Task: estimate the DFT-HSE06 result for Si-site Mn in 4H-SiC (4H polytype, charge -2, spin 5/2, on the hexagonal site of Si, about C3v symmetry, nucleus: C with 3 Si at 1.81 to 1.82 Å and 1 Mn at 2.07 Å, 2.07 Å from the atom with the most spin, mean of 3 alike).
Answer: A_iso(¹³C) -6.05 MHz, axial component b of the carbon-13 hyperfine tensor (A∥ = a + 2b) 1.11 MHz, atomic spin population (Voronoi partitioning) 0.041 electrons, integrated s spin density inside the atomic PAW sphere -0.005 electrons and l = 1 component of the spin population in the atom's PAW sphere -0.005 electrons

Q: What does DFT (LDA) give for brookite TiO2 with 1 Al for Ti and 1 Ta for Ti in 16 formula units (fully optimized lattice, most stable atomic arrangement found) (remark: the same calculation in r2SCAN+rVV10 missed its lab check; these methods wrongly put other TiO2 phases below rutile; the brookite cell's phonons weren't tested)?
A: The energy relative to rutile is -21.5 meV per formula unit.

Task: estimate the transition-state theory on ωB97M-V//r²SCAN+rVV10 result for the reaction Hf(NMe2)4 → HfC8H24N4(H)* (in which the surface's O-H bond parts, with what it took from the surface in brackets; Hf(NMe2)4 = tetrakis(dimethylamido)hafnium) at a full inhibitor layer of 2,2,6,6-tetramethyl-3,5-heptanedione (enol) (bound by Hthd + OH* → C11H19O2* + H2O; 1.7 per nm²) on amorphous HfO2 with 6.7 OH per nm² (1.19 nm² cell, gas at 10 Pa) (remark: not checked against measurements; one patch of a glass that a learned potential made; with estimated vibrations).
Answer: Arrhenius activation energy of the reaction from the adsorbed state at 250 °C 1.52 eV, log10 k_fwd (k_fwd in s⁻¹, adsorbed reactant) at 250 °C -4.7, common logarithm of the rate coefficient for the reverse process (per second) at 250 °C 2.1 and log10 of the gross forward rate per site in s⁻¹ at 250 °C, not corrected for the reverse reaction -13.5

Q: What does HSE06-D3(BJ)//r²SCAN+rVV10 with a CCSD(T) cluster correction give for the reaction BCl3(g) → BCl2* + Cl* (dissociative adsorption) at two bonded surface atoms (bare Si and bare Si) on otherwise H-saturated Si(110) (1.25 nm² slab cell) (remark: not checked against measurements)?
A: The reactant adsorption energy (negative if bound) is -0.40 eV and the reaction energy ΔE, separated reactants → product is -2.40 eV.

Q: What does HSE06 on r²SCAN geometries give for an O atom (bonded to 1 Ga and 2 Zn; 1.93 Å from the defect) at interstitial H (charge -1; as a hydroxyl; nearest metals Ga at 2.3 Å, Zn at 2.5 Å, Zn at 2.8 Å, Zn at 2.9 Å and Zn at 3.0 Å) in amorphous Ga-Zn mixed oxide with a molar Ga-to-Zn ratio of 1:1 (remark: such values missed their lab check; a learned potential made the glass; metals trap two of the electrons, and in HSE06 such forms are almost never as stable as charge +1; includes a lasting rearrangement of the glass)?
A: The C_Q(¹⁷O) is 3.52 MHz.

Task: estimate the transition-state theory on optB88-vdW//r²SCAN+rVV10 result for the reaction [C7H5O2]* + HfCl4 → Cl* + [C7H5O2]HfCl3 at a full inhibitor layer of benzoic acid (bound by PhCOOH + NH2* → C7H5O2* + NH3; 4.3 per nm²), less one molecule per cell, on amorphous Si₃N₄ surface with 4.3 NH₂ nm⁻² and 4.3 NH nm⁻² (10 Pa gas pressure, 1.16 nm² cell) (remark: not checked against measurements; its edge-sharing tetrahedra may be unusually reactive; one patch of a glass that a learned potential made; the slab has a lower form; with estimated vibrations).
Answer: log10 k_fwd (k_fwd in s⁻¹, adsorbed reactant) at 250 °C -7.5

Task: estimate the DFT-r2SCAN result for W in hcp Ru at the symmetric tilt grain boundary with boundary plane (101̄3) and rotation axis [12̄10] (solute concentration at the boundary of 1 atom/0.67 nm²) (remark: not checked against measurements; the host has moments that may be an artifact).
Answer: E(solute at its as-cleaved free-surface site) − E(solute on a substitutional site in bulk Ru) 0.29 eV

Q: What does r²SCAN ΔSCF on HSE06 geometries give for a Zr atom (bonded to 6 O at 1.95 to 2.22 Å; 1.3 Å into the amorphous Hf0.5Zr0.5O2 from the interface) in a stack of amorphous SiO₂ capped with amorphous Hf₀.₅Zr₀.₅O₂ (remark: atoms' shifts narrowly missed their lab check; one small model of the interface)?
A: The ΔEB(Zr 3d) referenced to the average line position inside the a-Hf₀.₅Zr₀.₅O₂ layer is -0.13 eV.